{"formula": "gaseous AlCl(NH2)2", "xc": "PBE0-D3(BJ)", "central-atom-to-ligand Al-Cl distance [Å]": 2.097, "central-atom-to-ligand Al-N distance [Å]": 1.757, "q_IAO of the central Al [e]": 1.22, "QTAIM charge on the central Al [e]": 2.44}
{"formula": "CH3CH2CH2C(ads) on NiAl(110) with Al/Ni termination", "xc": "rev-vdW-DF2", "remark": "this method missed its lab check", "formation energy relative to CH4(g) and H2(g) [eV]": 3.21}